{"compound": "amorphous InGaZnO4 (cooled at 270 K/ps)", "system": "In atom (bonded to 5 O; 3.96 Å from the defect) at an O vacancy (charge +2; the missing O was bonded to 2 In and 1 Zn; nearest metals Zn at 2.0 Å, In at 2.5 Å, In at 2.6 Å, Zn at 2.8 Å and Zn at 3.0 Å)", "method": "HSE06 on r2SCAN geometries", "remark": "such values missed their lab check, which had only other elements; a learned potential made the glass; includes a lasting rearrangement of the glass", "quadrupole coupling C_Q of ¹¹⁵In [MHz]": -305}